Calculations on the dissociation of adsorbed (CH3)3CNH2 into adsorbed CH3C(CH2)(CH3)NH2 and H on Cl-precovered Ru(0001) (5.9 Cl atoms per nm²) (supercell area of 1.02 nm²) with rev-vdW-DF2 (remark: this method missed its lab check on clean surfaces' barriers; any barrier to entering the layer is left out) yield a transition-state energy relative to the gas-phase reactant of -0.39 eV.